First-principles data

With DFT (r2SCAN), we obtain for C2 O6 Ti1 in Pa-3 a density of 2.62 g/cc, a decomposition energy (negative if stable) of 41 meV atom⁻¹ and a cohesive energy of 6.06 eV/atom.
With r²SCAN+rVV10, we obtain for Br24 Cl12 Li1 Sr12 Tl11 in Cm a density of 4.75 g/cc, a decomposition energy (negative if stable) of 59 meV atom⁻¹ and a cohesive energy of 3.68 eV/atom.
With DFT (r2SCAN), we obtain for Si5C4 in P-4m2 a density of 3.01 g/cc and a cohesive energy of 6.15 eV/atom.
With DFT (r2SCAN), we obtain for HgTiTe2 in P63/mmc a density of 6.30 g/cc, a cohesive energy of 2.99 eV/atom and a density of states at the Fermi level of 0.319 per eV per atom.
With DFT (r2SCAN), we obtain for KTl7U2O10 in P1 a density of 8.83 g/cc and a cohesive energy of 4.64 eV/atom.
Calculations on Al7 Cs1 Si9 Sn2 Th6 in P-6m2 with DFT (r2SCAN) yield a density of 6.31 g/cc, a decomposition energy (negative if stable) of 41 meV atom⁻¹, a cohesive energy of 4.84 eV/atom and a density of states at the Fermi level of 0.55 per eV per atom.
Calculations on BaCa2N2 in P-3m1 with DFT (r2SCAN) yield a density of 4.07 g/cc, a decomposition energy (negative if stable) of 80 meV atom⁻¹ and a cohesive energy of 3.92 eV/atom.
Calculations on ZnAl₃SnN₅ (zinc aluminum tin nitride) in I-4 with DFT (r2SCAN) yield a density of 4.81 g/cc, a decomposition energy (negative if stable) of 62 meV atom⁻¹ and a cohesive energy of 4.90 eV/atom.
Calculations on Ca₁₅ZnO₁₆ (calcium zinc oxide) in I4₁/amd with r²SCAN0 yield a density of 3.87 g/cc.
Calculations on B1 Cu1 Se2 in Pna2₁ with r²SCAN+rVV10 yield a density of 5.75 g/cc and a cohesive energy of 4.15 eV/atom.
With DFT (r2SCAN), we obtain for Tl2Hf7N6 in R-3m a density of 13.63 g/cc, a decomposition energy (negative if stable) of 84 meV atom⁻¹, a cohesive energy of 6.64 eV/atom and a density of states at the Fermi level of 0.28 per eV per atom.
With DFT (r2SCAN), we obtain for Fe16Co32Si15 in Im-3m a density of 7.65 g/cc, a decomposition energy (negative if stable) of 23 meV atom⁻¹, a cohesive energy of 5.08 eV/atom and a density of states at the Fermi level of 0.15 per eV per atom.